Computed values

A surface O atom (bonded to Si, and to Hf of the adsorbate; 0.4 Å below the adsorbate-free surface's top heavy atom) beside the adsorbed product of the step Hf-O-H* + Zr(NMe2)4 → Hf-O-Zr(NMe2)3* + HNMe2 (earlier: HfCl4 binds at O-H and loses Cl as HCl, then H2O replaces the grafted group's Cl with OH, releasing HCl (three times)) on OH-terminated α-cristobalite SiO₂(101) bearing 4.9 single Si–OH groups per square nanometer (surface coverage 0.61 nm⁻²) was studied in PBEsol ΔSCF on r²SCAN+rVV10 geometries (remark: its lab check passed, but had no case like this; the product may have lower forms), where its O 1s core-electron binding energy (CEBE) from the adsorbate-free substrate's vacuum level on a scale anchored to one measured line equals 537.01 eV and its O 1s core-level shift with respect to the substrate line equals -0.94 eV.
Within rev-vdW-DF2, Al(C₂H₅)F(a) → Al(C₂H₅)(a) + F(a) on RhAl(110)-Al/Rh (remark: this method puts whole depositions too far uphill) is found to have a reaction energy at infinite separation of the adsorbed species of 0.72 eV.
Within r²SCAN on r²SCAN+rVV10 geometries, the reaction Si-H + H2O → Si-OH + H2 of one molecule with one Si-H bond in Si-rich hydrogenated amorphous silicon nitride (a-SiN:H, 13 at.% H, Si₅₂N₅₆H₁₆ supercell) (on average for 3 bonds taken as representative) (remark: barely checked against measurements; the glass is a bond-switching model; probably about 0.2 eV too low, to judge by coupled cluster on molecules) is found to have a ΔE‡ (relative to the separated gas molecule and glass) of 1.58 eV and an E_act with respect to the molecule's most favorable state next to the bond of 1.84 eV.
Tetrakis(dimethylamido)hafnium adsorbed on a full inhibitor layer of chlorotrimethylsilane (bound by SiMe3Cl + H* → SiC3H9* + HCl; 2.5 per nm²), less one molecule per cell, on amorphous HfO2 with 6.7 OH per nm² (1.19 nm² cell, gas at 10 Pa) was studied in transition-state theory on ωB97M-V//r²SCAN+rVV10 (remark: not checked against measurements; one patch of a glass that a learned potential made; with estimated vibrations), where its base-10 logarithm of the equilibrium fractional coverage of the intact adsorbate at 250 °C, without reactions equals -4.6.
the TiBr₄/SiCl₄/H₂ thermal ALD process for TiSi₂ on Si-terminated C54 TiSi₂(111) (doses: 10 Pa for 2 s then 100 Pa for 10 s then 100 Pa for 10 s, with 5 s purges) was studied in a mean-field microkinetic model on RPBE//rev-vdW-DF2 (worse than guessing on published processes) (remark: this model missed its lab check; saturation is unsure, as dense layers rebuild the surface; no growth of TiSi2; that may be false, as this functional puts deposition too far uphill), where its net growth per cycle of silicon at a deposition temperature of 100 °C equals 0.00 atoms/nm², its net growth per cycle of titanium at a deposition temperature of 100 °C equals 0.00 atoms/nm², its net growth per cycle of silicon at a deposition temperature of 200 °C equals 0.00 atoms/nm², its net growth per cycle of titanium at a deposition temperature of 200 °C equals 0.00 atoms/nm², its net growth per cycle of silicon at a deposition temperature of 300 °C equals 0.00 atoms/nm² and its net growth per cycle of titanium at a deposition temperature of 300 °C equals 0.00 atoms/nm².
Within DFT (LDA), the polar Pca2₁ phase of Hf₀.₅Zr₀.₅O₂ with 18.8 cat.% Bi and compensating vacancies on 4.69% of O sites (0 GPa, one Hf₁₃Zr₁₃Bi₆O₆₁ quasirandom supercell, lowest of the unconstrained ferroelectric switching paths found, 32 formula units) (remark: not checked against measurements) is found to have a ferroelectric switching barrier of 46.6 meV per formula unit.
An O atom (bonded to 3 In; 2.91 Å from the defect) at an O vacancy holding one H (charge +1; as H on metal; the missing O was bonded to 4 In; nearest metals In at 2.2 Å, In at 2.3 Å, In at 2.5 Å, In at 2.7 Å and Zn at 2.9 Å) in amorphous In-Zn oxide (In:Zn = 5:1) was studied in HSE06 on r²SCAN geometries (remark: such values missed their lab check; a learned potential made the glass), where its C_Q(¹⁷O) equals 6.47 MHz.
A surface Ir atom (bonded to H and 9 Ir; level with the adsorbate-free surface's top heavy atom; one of 3 alike) beside reacted B2H6 (split into B2H3 (on Ir) and 3 × H (on Ir)) on bare Ir(111) (coverage 0.98 per nm²) was studied in r²SCAN ΔSCF on r²SCAN+rVV10 geometries (remark: its lab check passed, but had no case like this; other products may be lower), where its Ir 4f7/2 core-electron binding energy (CEBE) from E_F on a scale anchored to one measured line equals 60.31 eV, its Ir 4f7/2 core-level shift with respect to the substrate line equals -0.50 eV, its Ir 4f7/2 initial-state shift vs. the substrate line equals -0.52 eV and its screening component of the substrate-referenced iridium 4f7/2 binding-energy shift equals 0.02 eV.